{"formula": "rock-salt TlBr", "sg": "Fm-3m, #225", "case": "under uniaxial strain of +2.4% in the [001] direction, other dimensions fixed", "experiment": "unstrained TlBr (cubic, Pm-3m): band gap 2.68 eV (298 K)", "xc": "HSE06@PBE", "calculated electronic band gap [eV]": 2.6}
{"formula": "Ti2N2O", "sg": "Cmc21", "xc": "HSE", "calculated electronic band gap [eV]": 3.2}